Computed values

* LaPtAl (P63/mmc): r2SCAN meta-GGA total magnetic moment per atom 0.0 Bohr magnetons per atom
* orthorhombic Ir<sub>2</sub>Si (Pnma, #62): r2SCAN meta-GGA total magnetic moment per atom 0.0 Bohr magnetons per atom
* cubic Mn<sub>3</sub>NaO<sub>4</sub> (Pm-3m, #221): r2SCAN meta-GGA total magnetic moment per atom 0.6 Bohr magnetons per atom
* hexagonal InZnYb (P6<sub>3</sub>/mmc, #194): r2SCAN meta-GGA total magnetic moment per atom 0.0 Bohr magnetons per atom
* cubic RhLa (Pm-3m, #221): r2SCAN meta-GGA total magnetic moment per atom 0.0 Bohr magnetons per atom
* monoclinic ScCuPN<sub>3</sub> (Cc, #9): HSE06 hybrid DFT total magnetic moment per atom 0.0 Bohr magnetons per atom
* tetragonal VCs<sub>2</sub>F<sub>7</sub> (P4/nmm, #129): r2SCAN+U total magnetic moment per atom 0.0 Bohr magnetons per atom
* CeOs2Si2 (I4/mmm): DFT (PBE) total magnetic moment per atom 0.0 Bohr magnetons per atom
* Ca4FeCo(CN)4 (C2/m): r2SCAN meta-GGA total magnetic moment per atom 0.2 Bohr magnetons per atom
* hexagonal PbPt<sub>2</sub>Ba (P6<sub>3</sub>/mmc, #194): r2SCAN meta-GGA total magnetic moment per atom 0.0 Bohr magnetons per atom
* monoclinic ScTmTeS<sub>2</sub> (C2/m, #12): r2SCAN meta-GGA (remark: 4f moments left out) total magnetic moment per atom 0.0 Bohr magnetons per atom
* hexagonal mercury chromium selenide (P6<sub>3</sub>mc, #186): r2SCAN meta-GGA total magnetic moment per atom 0.9 Bohr magnetons per atom [experiment: HgCr2Se4 (spinel, Fd-3m): saturation moment per atom 0.806 μB]